crystal & theory & remark & activation energy for diffusion along [001] (including any defect formation energy) [eV] & activation energy for diffusion along [1$\bar{2}$0] (including any defect formation energy) [eV] & minimum activation energy over directions, referenced to bulk diffusion [eV] \\
\hline
Cu self-diffusion along the Σ5 (210)[001] symmetric tilt boundary in fcc Cu & r2SCAN meta-GGA & this method missed its lab check & 0.77 & 0.80 & -1.19 \\